According to PW91, ZrWSi [P3m1, #156] has a density of states N(E) averaged over approximately E_F ± 0.2 eV of 0.555 states/eV per atom and a Fermi-surface average of v_F of 3.847 10⁵ m/s.
At the revPBE level, PdPtSn₂ [Pmn2₁, #31] (shear strain of +1.5% between the [010] and [100] directions) shows a density of states N(E) averaged over approximately E_F ± 0.2 eV of 0.280 states/eV per atom, an E_strain of 0.993 meV per atom and a τ of 1.025 GPa.